DFT results

amorphous phase of In-Ga-Zn-O with 1:3:6 cation stoichiometry, Ga atom (bonded to 4 O at 1.83 to 1.86 Å), pristine structure from quench run 8 by HSE06 on r2SCAN geometries (remark: such values missed their lab check; a learned potential made the glass) → NQCC C_Q for Ga-71 -7.4 MHz
gallium zinc oxide (amorphous, 2 Ga per 1 Zn), Ga atom (bonded to 4 O; 3.23 Å from the defect) at an O vacancy (charge 0; the missing O was bonded to 2 Ga and 1 Zn; nearest metals Zn at 1.6 Å, Ga at 1.7 Å, Ga at 2.4 Å, Ga at 3.1 Å and Ga at 3.2 Å) by r2SCAN (remark: such values missed their lab check; a learned potential made the glass) → NQCC C_Q for Ga-71 14.2 MHz, EFG tensor asymmetry 0.80
a-Ga₂O₃, Ga atom (bonded to 4 O; 3.46 Å from the defect) at an O vacancy with one H 3.0 Å away (charge -1; as H on metal; the missing O was bonded to 3 Ga; the metals nearest to the vacant site are Ga at 1.5 Å, Ga at 1.8 Å, Ga at 2.3 Å, Ga at 3.2 Å and Ga at 3.5 Å) by HSE06 on r2SCAN geometries (remark: such values missed their lab check; a learned potential made the glass; metals trap two of the electrons) → NQCC C_Q for Ga-71 20.2 MHz
amorphous In-Ga oxide (In:Ga = 1:5), Ga atom (bonded to 5 O; 3.09 Å from the defect) at interstitial H (charge -1; as a hydroxyl; nearest metals Ga at 2.3 Å, Ga at 2.5 Å, Ga at 2.6 Å, Ga at 2.7 Å and Ga at 2.9 Å) by LAK on r2SCAN geometries (remark: such values missed their lab check; a learned potential made the glass; metals trap two of the electrons, and in HSE06 such forms are almost never as stable as charge +1; includes a lasting rearrangement of the glass) → NQCC C_Q for Ga-71 -18.8 MHz